{"formula": "the reaction SiBrN(CH3)2* → N(CH3)2* + SiBr* on Si-terminated C54-TiSi2(111)", "xc": "harmonic transition-state theory on rev-vdW-DF2", "remark": "this method missed its lab check on barriers; a lower minimum than the products' lies just after the saddle", "log10(k_rev/s⁻¹) at 300 °C, per site at unit coverages": 9.1}
{"formula": "SbMe3 adsorbed on hydroxylated α-Al2O3(0001), with 15.3 bridging OH per nm²", "case": "coverage 0.73 per nm², intact", "xc": "r²SCAN+rVV10", "net QTAIM charge of the adsorbate [e]": 0.04, "shift in the local vacuum level above the surface upon adsorption [eV]": 0.15}
{"formula": "Al₂Cu", "sg": "#140", "case": "Cᵢ diffusion, at the highest saddle for diffusion along [001], C next to 5 Al and 2 Cu", "xc": "r²SCAN", "remark": "rough, from a coarse k-mesh", "V_rel [Å³]": 7.1}
{"formula": "aqueous SiH(SiH₃)₂-H + HF₂⁻ reaction (Si-H cleavage, Si cluster model)", "case": "1 further explicit water, etchant at 1 mol/L, associative path", "xc": "PBE0-D3(BJ)/SMD//B3LYP-D4", "remark": "this method missed its lab check; the change with temperature is unreliable; B3LYP-D4 and ωB97M-V disagree, so the saddle may be misplaced; with so few waters the separated reactants lie too high, so the etchant seems too reactive", "log10 of the Eyring rate constant per bond (s⁻¹) at 80 °C and 1 M etchant": -1.5}
{"formula": "Sb substituting for one Si atom at a depth of 0.6 Å in Co/Si-terminated CoSi(100)", "case": "Sb relaxes off the site", "xc": "rev-vdW-DF2", "Sb height above the topmost atoms of the clean surface [Å]": 1.00, "off-center displacement of Sb [Å]": 1.65, "shortest d(Sb–Co) [Å]": 2.43, "shortest d(Sb–Si) [Å]": 2.85, "Bader effective charge of Sb [e]": 0.18, "Δr_max (host atoms) [Å]": 0.07}
{"formula": "acid dissociation equilibrium [Ru(NH₂OH)(H₂O)₅]³⁺ ⇌ [Ru(NH₂OH)(OH)(H₂O)₄]²⁺ + H⁺ in water", "case": "ligand, in any protonation state: hydroxylamine", "xc": "r²SCAN-D4/SMD//B3LYP-D4 with no outer waters and a literature proton hydration energy", "remark": "the same calculation in ωB97M-V/SMD missed its lab check; the method's mean absolute error on like measurements is 4.0 log units", "pK_a at 25 °C": -6.4}
{"formula": "α-quartz SiO2", "sg": "P3221", "case": "interstitial B, charge +3, C2 symmetry", "xc": "r²SCAN", "mean separation of the defect's boron atom from 4 neighbouring oxygen atoms [Å]": 1.514, "total spin magnetic moment [μB]": 0}
{"formula": "monoclinic (P21/c) ZrO2 with Ga on 12.5% of the cation sites and compensating vacancies on 3.12% of the O sites", "case": "clamped to the polar phase's (001) plane at -2% biaxial strain, in its own lowest orientation, one quasi-random Zr28Ga4O62 cell", "xc": "r²SCAN+rVV10", "density [g cm⁻³]": 5.925, "effective polar phonon wavenumber [cm⁻¹]": 352}
{"formula": "an isolated pair of neutral Ag and Bi atoms", "case": "lowest electronic state found, classical scattering by the repulsive part of the potential, by centre-of-mass energy", "xc": "scalar-relativistic ωB97M-V", "remark": "not checked against measurements", "momentum-transfer cross section at 100 eV [Å²]": 5.85, "momentum-transfer cross section at 300 eV [Å²]": 3.87, "momentum-transfer cross section at 1000 eV [Å²]": 2.23, "momentum-transfer cross section at 3000 eV [Å²]": 1.25}
{"formula": "NiCl₂(10-14) surface", "case": "reaction Ni(C2H5)* + Cl* + C2H6(g) → Ni(C2H5)2* + HCl(g) at a top Ni atom (originally bonded to 5 Cl), 1.44 nm² cell", "xc": "rev-vdW-DF2//r²SCAN+rVV10", "remark": "not checked against measurements; another spin state is close in energy; includes a rearrangement of the surface; its electronic state is in doubt", "reaction energy of the ligand's uptake [eV]": 1.06}
{"formula": "gaseous SiH2(OiPr)", "case": "name: dihydrido(isopropoxo)silicon", "xc": "B2GP-PLYP-D3(BJ)//ωB97X-D3(BJ)", "remark": "not checked against measurements", "vertical ionization energy [eV]": 7.78, "adiabatic ionization energy (AIE) [eV]": 6.71, "EA_v [eV]": 0.43, "adiabatic electron affinity Eea [eV]": 1.17, "vertical detachment energy of the anion [eV]": 1.90}
{"formula": "vacancy-compensated Eu-doped Pca2₁ HfO₂, Eu on 6.25% of cation sites and vacancies on 1.56% of O sites", "case": "stress-free, one quasi-random Hf30Eu2O63 cell", "xc": "r²SCAN+rVV10", "remark": "not checked against measurements", "B_VRH [GPa]": 216, "GH [GPa]": 109}